Computed values

| compound | space group | system | method | remark | electronic density of states near the Fermi level (within about 0.2 eV) [states/eV per atom] | average Fermi velocity [10⁵ m/s] | spin polarization near E_F [%] | highest spin magnetic moment among all atomic sites [μ_B] |
|---|---|---|---|---|---|---|---|---|
| VMnFeGa | F4̄3m, #216 | +1.2% uniaxial deformation along [111] | MS-B86bl | doubtful | 0.594 | 1.984 | -92.94 | 1.271 |